Computed values

According to r2SCAN + T-matrix and Boltzmann transport, substitutional tin on the gallium site (Sn$_{\mathrm{Ga}}$) in 3C-GaP (charge +1, no free-carrier scattering, 1e20 defects/cm³) (remark: this method missed its lab check on dopants that give free carriers; the defect's scattering is probably a little low) has a κ$_L$ (300 K, defect IFC perturbation only) of 95.4 W m-1 K-1.
According to r2SCAN + T-matrix and Boltzmann transport, substitutional germanium on the gallium site (Ge$_{\mathrm{Ga}}$) in monoclinic Ga$_2$O$_3$ (tetrahedral Ga site, charge +1, no free-carrier scattering, 1e20 defects/cm³, averaged over directions) (remark: this method missed its lab check on dopants that give free carriers; the defect's scattering is probably a little low) has a κ$_L$ (300 K, defect IFC perturbation only) of 18.1 W m-1 K-1.
According to r2SCAN + T-matrix and Boltzmann transport, a substitutional rhodium impurity (Rh$_{\mathrm{C}}$) in cubic C [Fd$\bar{3}$m, cubic] (charge +1, no free-carrier scattering, 1e20 defects/cm³) (remark: this method missed its lab check on dopants that give free carriers) has a κ$_{ph}$ at room temperature for a 20 nm phonon-boundary scattering length of 64.0 W m-1 K-1, a κ$_{ph}$ at room temperature for a 100 nm phonon-boundary scattering length of 179 W m-1 K-1 and a κ$_{ph}$ at room temperature for a 1000 nm phonon-boundary scattering length of 349 W m-1 K-1.
According to PBEsol (partly with r2SCAN force constants) + T-matrix and Boltzmann transport, substitutional zirconium on the silicon site (Zr$_{\mathrm{Si}}$) in β-Si$_3$N$_4$ (neutral, averaged over directions) (remark: the same calculation in r2SCAN missed its lab check; may not be converged in the phonon mesh; this method makes the pure crystal's conductivity far too high) has a lattice thermal conductivity (LTC) with 1 × 10^17 defects/cm^3 at room temperature of 162 W m-1 K-1, a κ$_{ph}$ (T = 300 K, n$_{def}$ = 1 × 10¹⁸ cm⁻³) of 156 W m-1 K-1, a lattice heat conductivity for 1 × 10¹⁹ defects per cubic centimeter at room temperature of 121 W m-1 K-1 and a κ$_L$ at room temperature with 1 × 10²⁰ defects/cm³ of 57.4 W m-1 K-1.
According to HSE06 (partly with r2SCAN force constants) + T-matrix and Boltzmann transport, substitutional iron on the gallium site (Fe$_{\mathrm{Ga}}$) in rhombohedral ZnInGaO$_4$ [R3m, rhombohedral] (ordered model, charge +1, 4 unpaired electrons, no free-carrier scattering, 1e20 defects/cm³) (remark: the same calculation in r2SCAN missed its lab check on dopants that give free carriers; the defect's scattering is probably a little low; leaves out scattering by the defect's spin or reorientation; the change in the bonds probably reaches beyond the atoms calculated; the real, disordered material conducts heat much less well) has a phonon thermal conductivity normal to the c-axis at room temperature of 27.0 W m-1 K-1 and a lattice contribution to the thermal conductivity in the c direction at room temperature of 19.2 W m-1 K-1.
At the PBEsol (partly with r2SCAN force constants) + T-matrix and Boltzmann transport level, an iron interstitial (Fe$_{\mathrm{i}}$) in 3C-SiC (charge +2, no free-carrier scattering) (remark: the same calculation in r2SCAN missed its lab check on dopants that give free carriers; the defect's scattering is probably a little low; may not be converged in the phonon mesh) shows a lattice thermal conductivity (LTC) with 1 × 10^17 defects/cm^3 at room temperature of 482 W m-1 K-1, a κ$_{ph}$ (T = 300 K, n$_{def}$ = 1 × 10¹⁸ cm⁻³) of 475 W m-1 K-1, a lattice heat conductivity for 1 × 10¹⁹ defects per cubic centimeter at room temperature of 417 W m-1 K-1, a κ$_L$ at room temperature with 1 × 10²⁰ defects/cm³ of 238 W m-1 K-1 and a lattice thermal conductivity κ$_L$ (300 K, 1e21 defects/cm³) of 91.9 W m-1 K-1.
At the r2SCAN + T-matrix and Boltzmann transport level, an iron interstitial (Fe$_{\mathrm{i}}$) in diamond cubic Si [Fd$\bar{3}$m, cubic] (charge +1, 3 unpaired electrons, no free-carrier scattering, 1e20 defects/cm³) (remark: this method missed its lab check on dopants that give free carriers; leaves out scattering by the defect's spin or reorientation; rough, as its electronic state depends on the k-points) shows a κ$_{ph}$ at room temperature for a 20 nm phonon-boundary scattering length of 13.8 W m-1 K-1, a κ$_{ph}$ at room temperature for a 100 nm phonon-boundary scattering length of 26.7 W m-1 K-1 and a κ$_{ph}$ at room temperature for a 1000 nm phonon-boundary scattering length of 42.7 W m-1 K-1.
At the HSE06 (partly with r2SCAN force constants) + T-matrix and Boltzmann transport level, a zinc interstitial (Zn$_{\mathrm{i}}$) in 2H-AlN (neutral, 1e20 defects/cm³, averaged over directions) (remark: the same calculation in r2SCAN missed its lab check) shows a κ$_L$ (300 K, massless defect, IFC perturbation only) of 162 W m-1 K-1.
According to PBEsol (partly with r2SCAN force constants) + T-matrix and Boltzmann transport, substitutional chromium on the beryllium site (Cr$_{\mathrm{Be}}$) in wurtzite BeO (charge -1, 5 unpaired electrons, no free-carrier scattering, 1e20 defects/cm³, averaged over directions) (remark: the same calculation in r2SCAN missed its lab check on dopants that give free carriers; the defect's scattering is probably a little low; leaves out scattering by the defect's spin or reorientation) has a κ$_{ph}$ at room temperature for a 20 nm phonon-boundary scattering length of 41.8 W m-1 K-1, a κ$_{ph}$ at room temperature for a 100 nm phonon-boundary scattering length of 84.4 W m-1 K-1 and a κ$_{ph}$ at room temperature for a 1000 nm phonon-boundary scattering length of 124 W m-1 K-1.
According to r2SCAN + T-matrix and Boltzmann transport, substitutional beryllium on the indium site (Be$_{\mathrm{In}}$) in zinc-blende InAs [F$\bar{4}$3m, cubic] (charge -1, no free-carrier scattering) (remark: this method missed its lab check on dopants that give free carriers; the defect's scattering is probably a little low; the host's gap nearly or wholly closes in this functional) has a lattice thermal conductivity (LTC) with 1 × 10^17 defects/cm^3 at room temperature of 24.2 W m-1 K-1, a κ$_{ph}$ (T = 300 K, n$_{def}$ = 1 × 10¹⁸ cm⁻³) of 24.0 W m-1 K-1, a lattice heat conductivity for 1 × 10¹⁹ defects per cubic centimeter at room temperature of 22.8 W m-1 K-1, a κ$_L$ at room temperature with 1 × 10²⁰ defects/cm³ of 16.7 W m-1 K-1 and a lattice thermal conductivity κ$_L$ (300 K, 1e21 defects/cm³) of 7.51 W m-1 K-1.
According to PBEsol (partly with r2SCAN force constants) + T-matrix and Boltzmann transport, Bi on As's site in zinc-blende GaAs [F-43m] (neutral, 1e20 defects/cm³) (remark: the same calculation in r2SCAN missed its lab check) has a lattice thermal conductivity κ$_L$ at room temperature in the mass-only approximation for defect scattering of 22.3 W m-1 K-1 and a κ$_L$ (300 K, defect IFC perturbation only) of 30.4 W m-1 K-1.
At the PBEsol (partly with r2SCAN force constants) + T-matrix and Boltzmann transport level, substitutional nitrogen on the oxygen site (N$_{\mathrm{O}}$) in α-Al$_2$O$_3$ [R$\bar{3}$c, rhombohedral] (charge -1, no free-carrier scattering, 1e20 defects/cm³) (remark: the same calculation in r2SCAN missed its lab check on dopants that give free carriers; the defect's scattering is probably a little low) shows a phonon thermal conductivity normal to the c-axis at room temperature of 34.9 W m-1 K-1 and a lattice contribution to the thermal conductivity in the c direction at room temperature of 35.7 W m-1 K-1.
According to r2SCAN + T-matrix and Boltzmann transport, substitutional indium on the tin site (In$_{\mathrm{Sn}}$) in rutile SnO$_2$ (charge -1, no free-carrier scattering, 1e20 defects/cm³, averaged over directions) (remark: this method missed its lab check on dopants that give free carriers) has a lattice thermal conductivity κ$_L$ at room temperature in the mass-only approximation for defect scattering of 47.1 W m-1 K-1.
According to r2SCAN + T-matrix and Boltzmann transport, substitutional silver on the gallium site (Ag$_{\mathrm{Ga}}$) in wurtzite GaN [P6$_3$mc, hexagonal] (charge -2, no free-carrier scattering, 1e20 defects/cm³, averaged over directions) (remark: this method missed its lab check on dopants that give free carriers; the defect's scattering is probably a little low) has a κ$_L$ (300 K, defect IFC perturbation only) of 102 W m-1 K-1.
According to PBEsol (partly with r2SCAN force constants) + T-matrix and Boltzmann transport, substitutional scandium on the zinc site (Sc$_{\mathrm{Zn}}$) in wurtzite ZnO [P6$_3$mc, hexagonal] (charge +1, no free-carrier scattering, 1e20 defects/cm³, averaged over directions) (remark: the same calculation in r2SCAN missed its lab check on dopants that give free carriers) has a lattice thermal conductivity κ$_L$ at room temperature in the mass-only approximation for defect scattering of 45.1 W m-1 K-1.
At the HSE06 (partly with r2SCAN force constants) + T-matrix and Boltzmann transport level, substitutional carbon on the oxygen site (C$_{\mathrm{O}}$) in rutile GeO$_2$ [P4$_2$/mnm, tetragonal] (neutral, 1e20 defects/cm³, averaged over directions) (remark: the same calculation in r2SCAN missed its lab check; the change in the bonds probably reaches beyond the atoms calculated) shows a κ$_{ph}$ at room temperature for a 20 nm phonon-boundary scattering length of 14.0 W m-1 K-1, a κ$_{ph}$ at room temperature for a 100 nm phonon-boundary scattering length of 24.5 W m-1 K-1 and a κ$_{ph}$ at room temperature for a 1000 nm phonon-boundary scattering length of 36.9 W m-1 K-1.